## Y2PdGe3 (Pmm2)
DFT-r2SCAN results
PDOS(EF) of yttrium 4d orbitals per eV per atom of Y: 0.56
PDOS(EF) of palladium 4d orbitals per eV per atom of Pd: 0.15
PDOS(EF) of germanium 4s orbitals per eV per atom of Ge: 0.034
PDOS(EF) of germanium 4p orbitals per eV per atom of Ge: 0.17